DFT results

We ran r2SCAN+rVV10 on Ag6HgSiSe6 [Pmn21] and found that its formation enthalpy is -0.23 eV/atom.
When Tl2PbO4 [Pnma] is calculated with HSE06 hybrid DFT, the calculated direct gap Eg^dir is 2.29 eV, the calculated Eg^SOC is 2.12 eV, the calculated density is 10.95 g cm⁻³ and the formation energy with respect to competing phases is 65 meV per atom.
When Nb24TmLa7O72 [Cm, #8] is calculated with HSE06 hybrid DFT (remark: 4f levels left out), the calculated Eg^SOC is 3.29 eV.
We ran r2SCAN meta-GGA on the (0 1 0) surface plane of NbLiN2 [Pnma, #62] and found that its E_vac − E_VBM is 5.38 eV.
We ran r2SCAN meta-GGA on Ru5MnSc6 [Immm, #71] and found that its shear elastic modulus is 56 GPa and its Young's modulus E is 148 GPa.
We ran HSEsol on Sn2Lu2O7 [Fd-3m, #227] and found that its total magnetic moment per atom is 0.00 Bohr magnetons per atom.
We ran r2SCAN meta-GGA on Rh6CaGeAs3 [P-6m2, #187] and found that its B0 is 186 GPa.
We ran r2SCAN+rVV10 on MnGe2Se4 [R-3m, #166] and found that its E_exf is 21.1 meV/Å².
When Sc9Sb5O5 [P4/n] is calculated with r2SCAN+rVV10, the V/N is 18.7 A^3/atom.
We ran r2SCAN meta-GGA on Sc5Se4 [I4/m] and found that its B0 is 63 GPa.
We ran r2SCAN meta-GGA on Cu3O2 [R-3m, #166] and found that its formation enthalpy is -0.49 eV/atom.
When LaCu2Cd9 [I41/amd] is calculated with r2SCAN meta-GGA, the mean energy for a set of vacant lattice sites is 1.00 eV.
We ran r2SCAN meta-GGA on RuCa2Si2 [C2/m, #12] and found that its calculated density is 3.80 g cm⁻³, its formation energy with respect to competing phases is 56 meV per atom, its cohesive energy per atom is 4.58 eV/atom and its N(EF) is 0.46 per eV per atom.
We ran r2SCAN meta-GGA on Ni5Fe7 [P4/mmm, #123] and found that its calculated density is 8.38 g cm⁻³, its formation energy with respect to competing phases is 15 meV per atom, its cohesive energy per atom is 4.74 eV/atom and its N(EF) is 0.64 per eV per atom.
We ran r2SCAN meta-GGA on the (111) surface of Ru2MoAl [Fm-3m] and found that its γ_surf is 2.47 J m⁻².
When Sm3SbO3 [C2/m] is calculated with r2SCAN+rVV10 (remark: 4f moments left out), the total magnetic moment per atom is 0.00 Bohr magnetons per atom.
We ran HSE06 hybrid DFT on Zr4MgO9 [C2/m, #12] and found that its calculated direct gap Eg^dir is 5.37 eV and its calculated Eg^SOC is 5.31 eV.
When the (11-20) surface plane of MgZn2-type Ru2Zr is calculated with r2SCAN meta-GGA, the γ_surf is 2.44 J m⁻².
When NiMgSi2O6 [C2/c, #15] is calculated with r2SCAN+U, the V/N is 10.0 A^3/atom.
When SnTi3C [P4/mbm, #127] (spin-unpolarized) is calculated with r2SCAN meta-GGA, the formation enthalpy is -0.65 eV/atom.
We ran r2SCAN meta-GGA on the (1 1 3) surface plane of higher manganese silicide Mn4Si7 (remark: may be polar) and found that its γ_surf is 1.95 J m⁻².
We ran r2SCAN meta-GGA on the (1 0 2) surface plane of In2CdSiN4 [I-42m, #121] and found that its γ_surf is 1.75 J m⁻².
When Ce5Sb4As [I4/mmm] is calculated with r2SCAN+rVV10, the calculated density is 6.46 g cm⁻³, the formation energy with respect to competing phases is 24 meV per atom, the cohesive energy per atom is 5.01 eV/atom and the N(EF) is 0.55 per eV per atom.
When Ta32MgCa7O88 [P312, #149] (spin-unpolarized) is calculated with r2SCAN meta-GGA, the calculated density is 7.59 g cm⁻³ and the cohesive energy per atom is 7.27 eV/atom.
When NiMgHo [Cmcm, #63] is calculated with r2SCAN meta-GGA, the formation enthalpy is -0.33 eV/atom.
We ran QSGW on CdSiN2 [Pna21, #33] and found that its lowest direct quasiparticle bandgap at the QSGW level is 4.36 eV.
We ran r2SCAN+rVV10 on Sb3AsTe6 [R3m] and found that its V/N is 31.6 A^3/atom.
When a dilute Ag dopant in CoFe [Fd-3m, #227] is calculated with r2SCAN meta-GGA, the solution energy of Ag is 1.64 eV, the ΔH_sol(Ag) at saturation is 1.64 eV and the V(cell with one Ag solute) − V(pristine cell) is 6.3 Å^3.
We ran DD-r2SCANH with spin-orbit coupling on ZnCd2MgTe4 [I-4, #82] and found that its calculated band-gap energy is 2.26 eV.
When a H_i center in SnY5Te5 [C2/m, #12] is calculated with r2SCAN+rVV10, the interstitial hydrogen binding energy is -0.41 eV, the lattice volume expansion due to a single hydrogen interstitial is 6.1 Å^3 and the total magnetic moment of the cell with one extra H atom relative to the pristine cell is 0.00 μB.
We ran r2SCAN meta-GGA on In2PtGd [Cmcm, #63] and found that its formation enthalpy is -0.86 eV/atom.
When Ga2Gd [P6/mmm, #191] is calculated with r2SCAN meta-GGA, the total magnetic moment per atom is 0.00 Bohr magnetons per atom.